With r2SCAN, we obtain for a pair made of Sr on the Hf site and the H interstitial in monoclinic hafnia (net spin moment: 0 μB for charge +1, 1 μB for charge 0) (remark: one charge is never the lowest (negative U); from an extrapolated curve; such values missed their lab check) a relaxation energy (charge +1, from the geometry of charge 0) of 4.46 eV and a Huang Rhys factor (charge +1, from the geometry of charge 0) of 120.